Ag5Ni3Cs [P3] was studied in r2SCAN (remark: the magnetic order is undecided), where its total magnetic moment per atom equals 0.25 μB per atom. Na3BO3 (trisodium orthoborate) [P21/c] was studied in r2SCAN, where its bulk modulus K equals 57 GPa.